crystal  theory  valence offset (film less substrate) [eV]  conduction offset (film less substrate) [eV]
trigonal silica(10-10) grown on tetragonal magnesium fluoride (110)  r²SCAN+rVV10 with HSE06 band edges  1.86  0.0918